DFT results

Q: What does PBEsol on r²SCAN+rVV10 geometries give for a substrate-free ZrO2 film 6 cation layers thick, cut parallel to the (001) plane of the tetragonal P42/nmc crystal (orientation given for a 3.6 × 3.6 × 5.2 Å bulk cell, each surface carrying 2 adsorbed HF per 26 Å²) (remark: not checked against measurements; it may have no barrier to the lower form; sensitive to the arrangement of H; only metastable)?
A: The magnitude of the difference between its faces' vacuum levels is 0.01 eV.